Simulation summary

Task: estimate the rev-vdW-DF2 result for CH3OH adsorbed on Ir(111) precovered with 2.9 CH2CHCH2 per nm² (1.03 nm² cell) (remark: this method missed its lab check on clean surfaces).
Answer: adsorbate binding energy (negative = attractive) -0.51 eV

Q: What does r2SCAN with HSE06 band edges give for Bi on Al's site in Ga3AlP4 (P-43m) (an ordered alloy, with the pure elements as reservoirs) (remark: not checked against measurements)?
A: The defect formation enthalpy with the Fermi energy at midgap is 3.61 eV and the thermodynamically stable charge state at EF = E_VBM + Eg/2 is 1 e.

Task: estimate the binary-encounter-Bethe (BEB) theory on G0W0 levels//ωB97X-D3(BJ) result for gaseous InFBr2 (name: dibromofluoroindium) (remark: not checked against measurements).
Answer: electron energy E_max at peak ionization cross section 75 eV

Task: estimate the r2SCAN ΔSCF on r2SCAN+rVV10 geometries result for a surface Hf atom (bonded to 3 O and 4 F, and to C of the adsorbate; 2.2 Å below the adsorbate-free surface's top heavy atom) beside intact adsorbed InMe3 on fluorinated monoclinic HfO2(-111), with 18.3 F per nm² (coverage 0.76 per nm²) (remark: its lab check passed, but had no case like this; the surface is metastable, as it has a lower form; partly dissociated, with a bond stretched by over 18%; at best metastable, as a reacted form is lower; a bond of the surface opens; less sure for a transition metal in a compound).
Answer: ΔEB(Hf 4f7/2) relative to the substrate line 0.47 eV, Hf 4f7/2 core-level shift excluding final-state screening, relative to the same line of the substrate 0.42 eV and final-state contribution to the Hf 4f7/2 core-level shift relative to the substrate peak 0.05 eV

Q: What does RPBE on r2SCAN+rVV10 geometries give for a ferroelectric Pca2_1 HfO2(001) film sandwiched between Mo(110) electrodes under short-circuit conditions (8 cation planes thick, bcc Mo strained to fit the film, abrupt single-domain model, polarization counted from cubic fluorite, with 1/2 H added for each outermost cation at its top interface, polarized away from the top interface) (remark: not checked against measurements)?
A: The shift in the top-electrode electron injection barrier, referenced to the stoichiometric interface is -0.11 eV.

Task: estimate the r2SCAN+rVV10 result for the etch step (*N)2(*NH)SiH + HF(g) → (*N)2SiHF···*NH2 (HF adding across the Si-N back bond (to *NH)) on NH2/NH-terminated β-Si3N4(0001) (6.0 NH2/nm², 6.0 NH/nm²) (cell area 1.50 nm²) (remark: this method missed its lab check on barriers; a higher saddle may lie on the way).
Answer: ΔE‡ relative to the adsorbed reactants 1.19 eV

Q: What does DFT (PBEsol) give for the band of the O-H stretch of weakly hydrogen-bonded OH bonded to Hf and Si (one mode per cell) at the reacting site after the step O-HfCl3* + H → O-HfCl2* + HCl (earlier: HfCl4 binds at O-H and loses Cl as HCl) on α-cristobalite SiO2(101) with a single-silanol density of 4.9 nm⁻² (1.6 nm² surface cell) (remark: such values missed their lab check in r2SCAN+rVV10; the product may have lower forms)?
A: The harmonic normal-mode frequency is 3362 cm^-1.

Task: estimate the transition-state theory with Eckart tunneling on CCSD(T)//ωB97X-D3(BJ) result for the gas-phase protolysis SiH(N(CH3)2)(NH2)2 + NH3 → Si(N(CH3)2)(NH2)3 + H2 (remark: the same calculation in ωB97M-V missed its lab check on rates).
Answer: log₁₀ of the rate coefficient in cm³ molecule⁻¹ s⁻¹ at 100 °C in the high-pressure limit -35.6, log₁₀ of the rate coefficient in cm³ molecule⁻¹ s⁻¹ at 200 °C in the high-pressure limit -31.2, log₁₀ of the rate coefficient in cm³ molecule⁻¹ s⁻¹ at 300 °C in the high-pressure limit -28.3 and log₁₀ of the rate coefficient in cm³ molecule⁻¹ s⁻¹ at 400 °C in the high-pressure limit -26.1

Q: What does harmonic transition-state theory on RPBE//rev-vdW-DF2 give for adsorbed CHOH → adsorbed COH + adsorbed H on θ-CuAl2(101) with Al/Cu termination?
A: The base-10 logarithm of the forward reaction rate constant in s⁻¹ at 200 °C is 3.2, the base-10 logarithm of the forward reaction rate constant in s⁻¹ at 300 °C is 5.0, the base-10 logarithm of the forward reaction rate constant in s⁻¹ at 400 °C is 6.4 and the log10 of the reverse rate constant in s⁻¹ at 300 °C, per site at unit coverages is 9.6.

Task: estimate the PBEsol on HSE06 geometries result for the Y(Zr)–N(O) pair in zirconium(IV) silicate (I4_1/amd) (charge 0, spin 1, about Cs symmetry, nucleus: Si with 3 O at 1.58 to 1.60 Å and 1 N at 1.78 Å, 1.78 Å from the atom with the most spin) (remark: the isotropic part lacks core polarization).
Answer: isotropic hyperfine interaction with the ²⁹Si nucleus 23.8 MHz and anisotropic ²⁹Si hyperfine constant b (A∥ = a + 2b) -0.34 MHz

Q: What does r2SCAN ΔSCF give for an O atom (neighbours Ga at 1.80 Å (which has 4 O), Ga at 1.83 Å (4 O), Ga at 1.92 Å (5 O)) in amorphous Ga2O3 (defect-free, quenched sample 5) (remark: not checked against measurements; a learned potential made the glass)?
A: The O 1s core-level binding energy shift relative to the O average in the defect-free film is 0.47 eV.

Task: estimate the r2SCAN+rVV10 result for polar orthorhombic (Pca21) Hf0.5Zr0.5O2 with Sc on 6.25% of the cation sites and P on 6.25% of the cation sites (stress-free, one quasi-random Hf14Zr14Sc2P2O64 cell, single domain, axis 1 the long one and 3 along the polarization as counted from fluorite) (remark: not checked against measurements; uncertain, as one strain is very soft; linear only in small strains; functionals disagree widely).
Answer: piezoelectric coefficient d33 0.5 pm/V